Relaxed structures from a DFT study of N on O's site near the interface of Al2O3 on Al0.25Ga0.75N(0001)

They can include metastable forms and reference structures, such as a clean host or a free molecule. Learned potentials proposed many of the starting structures, and made any amorphous part.

A periodic cell (Al142Ga112H8N151O157, net moment 1 μB), relaxed in HSE06:
570
Lattice="11.037 11.47 0 -11.92 11.47 0 -0.3357 -0.4538 23.5157" pbc="T T T"
N -8.431 12.357 0.02
N 3.047 12.357 0.018
N 5.132 14.65 0.048
N -6.346 14.652 0.047
N 2.527 4.001 0.124
N -0.53 4.795 0.12
N -3.639 5.496 0.074
N 0.8 10.092 0.067
N 2.086 15.47 0.122
N -0.971 16.266 0.119
N -4.081 16.962 0.078
N 0.363 21.564 0.073
N 0.356 1.684 0.21
N 4.71 6.295 0.202
N -4.561 8.595 0.191
N 6.929 8.588 0.209
N -0.087 13.154 0.207
N -3.197 13.869 0.16
N 8.281 13.869 0.162
N 4.267 17.761 0.21
N 1.733 7.083 0.285
N -1.441 7.845 0.331
N -7.533 9.331 0.258
N 3.945 9.334 0.262
N -2.367 10.923 0.331
N 9.119 10.925 0.343
N -5.387 11.636 0.325
N 6.093 11.634 0.329
N 1.295 18.553 0.29
N -1.869 19.316 0.344
Al -6.749 12.931 0.731
Al 4.73 12.928 0.731
Ga -9.738 13.651 0.729
Ga 1.74 13.65 0.727
Ga -4.574 15.188 0.692
Ga 6.903 15.189 0.692
Ga -1.004 3.007 0.758
Ga 1.219 5.256 0.808
Ga -1.911 6.001 0.811
Ga -4.943 6.765 0.784
Al 3.485 7.576 0.849
Ga -8.911 10.627 0.765
Ga 2.563 10.627 0.764
Ga -0.525 11.341 0.81
Ga -1.445 14.478 0.756
Ga -7.602 15.939 0.767
Ga 3.876 15.935 0.77
Ga 0.779 16.726 0.808
Ga -2.351 17.471 0.813
Ga -5.385 18.229 0.79
Ga -0.96 22.812 0.818
Ga 0.352 8.354 0.855
Ga -2.815 9.095 0.902
Ga 8.675 9.095 0.912
Al -5.816 9.837 0.865
Al 5.665 9.835 0.868
Al -3.639 12.19 0.886
Al 7.841 12.189 0.89
Al 3.045 19.045 0.853
Ga -0.079 19.826 0.866
N -0.967 2.971 2.711
N 4.311 4.493 2.728
N -4.961 6.8 2.74
N 6.517 6.798 2.744
N 3.394 7.562 2.737
N -8.93 10.67 2.727
N 2.546 10.67 2.725
N -6.754 12.866 2.676
N 4.724 12.865 2.676
N -9.77 13.641 2.705
N 1.708 13.64 2.703
N -1.409 14.441 2.71
N -4.527 15.196 2.693
N 6.951 15.197 2.692
N 3.869 15.961 2.731
N 2.954 19.032 2.74
N 1.235 5.304 2.761
N -1.872 6.014 2.767
N 0.388 8.309 2.796
N -2.759 9.091 2.818
N 8.723 9.091 2.827
N -5.823 9.892 2.752
N 5.656 9.891 2.754
N -0.535 11.372 2.753
N 10.947 11.373 2.76
N -3.683 12.154 2.764
N 7.796 12.154 2.768
N 0.794 16.774 2.762
N -2.312 17.484 2.769
N -0.049 19.779 2.805
Ga 2.545 3.978 3.345
Ga 3.863 9.368 3.348
Al -5.422 11.654 3.34
Al 6.056 11.654 3.341
Al -8.481 12.403 3.339
Al 2.997 12.402 3.338
Ga -6.287 14.665 3.321
Ga 5.192 14.664 3.321
Ga 2.103 15.446 3.347
Ga 0.362 1.7 3.358
Ga -0.534 4.748 3.382
Ga -3.652 5.504 3.359
Ga 4.747 6.284 3.355
Al 1.677 7.046 3.375
Ga -1.415 7.807 3.383
Ga -4.53 8.58 3.407
Ga 6.95 8.579 3.408
Ga -7.614 9.368 3.351
Ga 0.804 10.117 3.399
Ga -2.32 10.89 3.394
Ga 9.161 10.892 3.398
Ga -0.08 13.169 3.355
Ga -3.189 13.946 3.355
Ga 8.289 13.948 3.356
Ga -0.974 16.218 3.383
Ga -4.092 16.972 3.36
Ga 4.307 17.754 3.354
Al 1.239 18.515 3.38
Ga -1.853 19.276 3.387
Ga 0.366 21.588 3.405
N -5.401 11.649 5.242
N 6.077 11.65 5.242
N 0.31 1.723 5.316
N -2.698 2.477 5.316
N 2.541 3.977 5.298
N -0.554 4.707 5.342
N -3.67 5.545 5.313
N -6.686 6.314 5.313
N 4.791 6.315 5.312
N 1.662 7.036 5.275
N -1.446 7.838 5.335
N -7.641 9.388 5.302
N 3.836 9.388 5.3
N -10.655 10.128 5.349
N 0.822 10.128 5.344
N -2.309 10.839 5.347
N -8.518 12.368 5.257
N 2.96 12.368 5.256
N -0.131 13.192 5.314
N -3.139 13.946 5.315
N -6.278 14.684 5.28
N 5.2 14.685 5.281
N 2.1 15.447 5.3
N -0.994 16.177 5.343
N -4.111 17.014 5.314
N 1.222 18.505 5.279
N -1.886 19.308 5.338
N -4.493 8.563 5.358
N 6.986 8.562 5.359
N 9.171 10.84 5.35
Ga 2.095 2.193 5.945
Al -0.977 2.959 5.947
Ga -4.067 3.734 5.917
Ga 4.317 4.506 5.89
Ga 1.22 5.254 5.948
Ga -1.877 6.027 5.921
Al -4.951 6.806 5.91
Al 6.528 6.806 5.909
Ga -8.051 7.582 5.917
Ga 3.426 7.583 5.914
Ga 0.345 8.328 5.935
Al -2.746 9.086 5.931
Al 8.733 9.086 5.931
Ga -5.849 9.869 5.914
Ga 5.629 9.869 5.912
Al -8.929 10.633 5.926
Al 2.548 10.633 5.923
Ga -3.637 12.151 5.924
Ga 7.842 12.151 5.925
Ga -6.747 12.9 5.9
Ga 4.731 12.9 5.9
Ga 1.652 13.663 5.945
Al -1.418 14.428 5.946
Ga -4.508 15.203 5.916
Ga 3.876 15.977 5.891
Ga -2.317 17.496 5.922
Ga -0.095 19.797 5.939
Ga -0.091 -0.08 5.964
Ga -0.533 11.39 5.962
Ga 0.779 16.723 5.951
N 4.269 4.496 7.831
N -4.946 6.808 7.798
N 6.533 6.808 7.797
N -2.727 9.1 7.827
N 8.753 9.1 7.827
N -8.912 10.608 7.827
N 2.565 10.609 7.823
N 3.827 15.967 7.832
N -0.058 -0.049 7.922
N 2.057 2.229 7.923
N -0.981 2.906 7.858
N -4.042 3.702 7.87
N 1.25 5.227 7.925
N -1.862 6.013 7.863
N -8.047 7.624 7.87
N 3.431 7.624 7.867
N 0.347 8.317 7.884
N -5.894 9.878 7.862
N 5.584 9.878 7.86
N -0.5 11.421 7.92
N -3.637 12.177 7.884
N 7.842 12.177 7.884
N -6.761 12.916 7.852
N 4.717 12.917 7.851
N 1.615 13.699 7.923
N -1.422 14.376 7.858
N -4.483 15.171 7.869
N 0.809 16.697 7.928
N -2.302 17.483 7.864
N -0.093 19.787 7.888
Ga -6.721 6.3 8.414
Ga 4.758 6.299 8.409
Ga -4.518 8.62 8.437
Ga 6.961 8.62 8.433
Ga -6.294 14.706 8.437
Ga 5.184 14.707 8.438
Al 0.33 1.691 8.542
Al -2.731 2.451 8.458
Al 2.571 3.971 8.477
Ga -0.573 4.72 8.502
Ga -3.638 5.524 8.466
Ga 1.677 7.054 8.503
Ga -1.422 7.795 8.503
Al -7.622 9.38 8.468
Al 3.856 9.38 8.463
Ga -10.67 10.096 8.536
Ga 0.808 10.096 8.533
Ga -2.285 10.887 8.498
Ga 9.194 10.888 8.499
Ga -5.42 11.663 8.5
Ga 6.058 11.664 8.498
Ga -8.525 12.393 8.509
Ga 2.953 12.393 8.507
Al -0.112 13.161 8.541
Al -3.172 13.92 8.458
Al 2.13 15.441 8.479
Ga -1.013 16.189 8.504
Ga -4.079 16.993 8.465
Ga 1.237 18.524 8.507
Ga -1.862 19.264 8.504
N -2.703 2.472 10.341
N -6.709 6.28 10.334
N 4.77 6.279 10.329
N -3.144 13.942 10.341
N 2.651 3.981 10.388
N -3.668 5.538 10.415
N -4.54 8.7 10.372
N 6.939 8.701 10.367
N -7.625 9.415 10.365
N 3.853 9.416 10.36
N -2.263 10.885 10.446
N 9.215 10.885 10.446
N -6.317 14.74 10.373
N 5.161 14.742 10.374
N 2.21 15.452 10.39
N -4.109 17.007 10.414
N 0.303 1.683 10.494
N -0.604 4.7 10.474
N 1.692 7.029 10.477
N -1.417 7.761 10.45
N -10.628 10.045 10.502
N 0.85 10.045 10.499
N -5.459 11.677 10.463
N 6.019 11.679 10.46
N -8.553 12.363 10.479
N 2.926 12.364 10.477
N -0.138 13.154 10.494
N -1.045 16.17 10.475
N 1.252 18.499 10.482
N -1.858 19.231 10.451
Ga -4.074 3.718 10.915
Ga 1.233 5.2 10.887
Ga -4.516 15.187 10.915
Ga 0.792 16.671 10.89
Al -1.022 2.934 11.04
Al 4.382 4.561 10.979
Ga -4.975 6.868 10.958
Ga 6.505 6.868 10.95
Ga -7.983 7.599 10.97
Ga 3.495 7.599 10.96
Ga -2.731 9.109 10.998
Ga 8.748 9.109 10.997
Al -5.885 9.909 10.986
Al 5.594 9.91 10.979
Ga -6.796 12.984 11.025
Ga 4.682 12.985 11.024
Al -1.463 14.404 11.041
Al 3.941 16.033 10.985
Ga 2.084 2.231 11.064
Ga 0.34 8.256 11.141
Al -8.925 10.602 11.11
Al 2.553 10.603 11.106
Ga -3.638 12.16 11.054
Ga 7.84 12.161 11.053
Ga 1.643 13.702 11.064
Ga -0.102 19.726 11.145
Ga -1.941 6.012 11.169
Ga -11.979 11.287 11.182
Ga -0.5 11.288 11.18
Ga -2.382 17.481 11.169
H -3.599 12.19 12.593
H 7.877 12.19 12.593
O 1.15 4.989 12.716
O -4.873 7.351 12.722
O 6.61 7.354 12.713
O -6.146 9.908 12.727
O 5.335 9.908 12.719
O -4.586 14.838 12.748
O 6.893 14.837 12.747
O -7.19 16.225 12.745
O 0.711 16.46 12.72
O -7.598 7.481 12.772
O 3.879 7.48 12.76
O -2.404 8.96 12.82
O -7.18 13.488 12.844
O 4.297 13.492 12.844
O 4.294 16.231 12.751
O -2.843 20.431 12.819
O -1.075 2.976 12.866
O -8.887 10.786 12.907
O 2.592 10.792 12.903
O -1.516 14.448 12.867
O 1.878 2.428 12.988
O -2.474 6.114 13.004
O 0.235 7.875 13.044
O -0.239 10.729 12.987
O 1.436 13.899 12.988
O -2.914 17.583 13.004
O -0.204 19.344 13.048
O -0.681 22.197 12.99
Al -3.315 7.649 13.555
Al -6.23 14.851 13.625
Al 5.25 14.853 13.625
Al -3.755 19.12 13.551
Al -2.724 2.847 13.748
Al 0.51 3.559 13.664
Al -6.152 8.294 13.692
Al 5.325 8.29 13.679
Al -3.165 14.319 13.749
Al 0.069 15.03 13.665
Al 3.99 6.039 13.781
Al 0.83 6.37 13.78
Al -7.313 10.734 13.833
Al 4.168 10.735 13.823
Al 3.554 17.511 13.796
Al 0.394 17.841 13.785
Al -0.899 9.197 13.941
Al -1.341 20.665 13.945
Al -8.593 13.626 13.98
Al 2.885 13.631 13.981
Al -10.338 11.15 14.19
Al 1.141 11.155 14.187
O -0.369 5.356 14.595
O 2.409 6.172 14.637
O -3.226 12.748 14.621
O 8.253 12.746 14.622
O -0.809 16.829 14.599
O 1.97 17.639 14.647
O 6.972 8.561 14.745
Al -2.149 5.705 14.792
O -4.507 8.561 14.752
O 4.242 9.302 14.849
O -6.371 11.868 14.816
O 5.107 11.866 14.812
O -7.765 14.989 14.844
O 3.713 14.993 14.846
Al -2.59 17.174 14.793
O -6.37 6.78 14.911
O 5.115 6.77 14.882
O -7.23 9.305 14.866
O -2.453 3.954 15.049
O -1.885 7.6 14.988
O -8.814 12.152 14.992
O 2.662 12.157 14.992
O -2.329 19.07 14.989
O 0.444 0.796 15.067
O 0.747 9.65 15.122
O -1.995 10.195 15.112
O 9.479 10.193 15.116
O 0.002 12.27 15.065
O -5.223 14.378 15.082
O 6.256 14.379 15.079
O -2.892 15.423 15.051
O 0.303 21.115 15.125
Al -1.749 11.917 15.259
Al 9.73 11.914 15.26
O 0.837 3.35 15.398
Al -4.87 12.551 15.433
Al 6.608 12.551 15.431
O 0.399 14.823 15.399
O -3.956 5.849 15.532
O -4.397 17.314 15.529
Al -3.463 9.539 15.836
Al 8.009 9.537 15.839
Al -4.965 7.239 16.005
Al 6.509 7.231 15.983
Al -3.975 4.136 16.181
Al -4.418 15.604 16.184
Al -0.122 4.739 16.326
Al 4.076 12.222 16.349
Al -0.562 16.212 16.328
Al 2.35 6.345 16.407
O -4.199 11.007 16.404
O 7.273 11.005 16.408
Al -7.4 12.22 16.354
Al 1.917 17.816 16.419
Al 4.018 9.03 16.535
Al 0.552 1.928 16.557
Al -7.449 9.026 16.555
Al 0.109 13.401 16.557
Al -7.569 15.325 16.586
Al 3.913 15.325 16.588
O -8.964 8.098 16.728
O 2.507 8.098 16.718
O -1.166 1.286 16.779
O -1.734 5.688 16.819
Al 0.983 9.107 16.77
O -1.608 12.757 16.778
O -2.173 17.16 16.821
Al 0.543 20.573 16.774
O 0.737 6.141 16.861
Al -1.834 7.468 16.909
O 0.302 17.609 16.869
Al -2.281 18.94 16.91
O -3.491 8.172 16.978
O -5.762 12.799 17.033
O 5.714 12.804 17.027
O -3.941 19.636 16.978
O -8.098 13.73 17.138
O 3.378 13.731 17.137
O -6.169 7.944 17.222
O 5.285 7.922 17.172
O -5.992 15.881 17.235
O 5.491 15.881 17.232
O 3.256 5.106 17.272
O -0.676 8.775 17.302
O -7.525 10.657 17.299
O 3.955 10.655 17.29
O 2.829 16.581 17.288
O -1.12 20.245 17.305
O -0.204 3.412 17.555
O -0.647 14.884 17.555
O -2.987 3.7 17.667
O -3.429 15.172 17.67
Al -4.751 11.75 17.927
Al 6.722 11.759 17.928
Al -1.866 2.382 17.953
O -10.411 12.793 17.997
O 1.064 12.798 17.999
Al -2.308 13.854 17.953
O -9.918 9.8 18.362
O 1.562 9.802 18.36
Al -2.4 5.241 18.559
O -3.431 12.571 18.648
O 8.049 12.569 18.648
Al -2.84 16.713 18.56
Al -8.649 13.7 18.818
Al 2.824 13.704 18.815
O -1.757 7.112 18.862
Al 5.027 7.538 18.875
Al -6.416 7.584 18.944
O -2.2 18.581 18.866
Al -1.202 9.211 18.976
Al -1.645 20.683 18.981
O -5.577 10.704 19.088
O 5.891 10.738 19.106
Al -10.4 11.384 19.1
Al 1.077 11.385 19.1
Al -6.039 16.008 19.06
Al 5.445 16.015 19.052
O 2.102 3.584 19.217
Al 2.901 5.214 19.241
O 3.738 8.719 19.244
O -2.798 10.017 19.223
O 8.682 10.024 19.249
Al -7.397 10.567 19.214
Al 4.076 10.564 19.207
O -0.636 10.924 19.183
O 1.663 15.062 19.217
Al 2.482 16.691 19.244
O -1.077 22.395 19.184
Al 0.272 3.363 19.338
O 4.611 5.889 19.287
O -7.742 8.73 19.264
Al -0.167 14.833 19.337
O 4.205 17.389 19.302
O 1.67 6.562 19.356
O 1.24 18.034 19.358
O -0.927 2.063 19.483
O -0.84 4.841 19.5
Al 1.937 8.365 19.527
O -8.527 11.991 19.472
O 2.949 11.992 19.466
O -1.368 13.533 19.482
O -7.128 14.646 19.539
O 4.344 14.663 19.534
O -1.28 16.312 19.504
Al 1.496 19.837 19.529
O -3.954 5.115 19.577
Al -2.077 11.862 19.568
Al 9.403 11.863 19.574
O -4.397 16.596 19.575
Al -0.194 6.573 19.696
Al -4.374 9.604 19.731
Al -0.628 18.043 19.695
O -4.995 8.016 19.814
N 6.48 7.959 19.843
Al 7.096 9.649 19.767
O 0.112 8.429 19.958
O -0.331 19.898 19.959
O -10.34 11.123 21.022
O 1.136 11.123 21.019
O 0.541 3.53 21.221
O 3.035 5.041 21.178
O -7.501 10.528 21.193
O 3.97 10.526 21.184
O -5.209 13.476 21.235
O 6.269 13.476 21.232
O 0.101 14.994 21.22
O 2.599 16.508 21.176
O -9.437 8.588 21.348
O 2.044 8.588 21.345
O -2.637 11.996 21.294
O 8.848 12.002 21.301
O -8.523 13.671 21.433
O 2.959 13.67 21.428
Al -6.701 14.325 21.423
Al 4.778 14.325 21.421
O 5.343 16.149 21.428
O -6.134 16.155 21.418
O -2.551 3.767 21.484
Al -3.897 5.042 21.518
O -0.675 6.286 21.459
O -4.25 9.673 21.501
O 7.217 9.7 21.542
Al 2.734 11.843 21.548
O -2.99 15.236 21.481
Al -4.333 16.513 21.52
O -1.088 17.755 21.464
O -3.471 6.841 21.611
O -6.665 7.556 21.604
O 4.819 7.577 21.617
O -1.463 9.195 21.629
Al 0.469 9.518 21.631
Al -8.743 11.843 21.551
O -3.867 18.295 21.639
O -1.896 20.668 21.641
Al 0.031 20.991 21.637
Al -0.893 4.464 21.718
Al -1.33 15.934 21.715
Al 2.234 3.556 21.756
Al 4.462 5.822 21.844
Al -4.864 7.99 21.76
Al 6.654 7.977 21.794
Al -3.593 13.508 21.78
Al 7.884 13.509 21.783
Al 1.794 15.024 21.752
Al -7.816 8.921 21.906
Al 3.663 8.927 21.911
Al 4.019 17.281 21.858
Al -1.861 7.458 22.02
Al -2.738 10.393 22.027
Al 8.748 10.399 22.04
Al -2.268 18.927 22.034
H 0.013 1.207 22.706
H -0.429 12.679 22.703
H 1.367 6.652 22.782
H -5.694 11.162 22.816
H 5.793 11.156 22.821
H 0.924 18.125 22.787
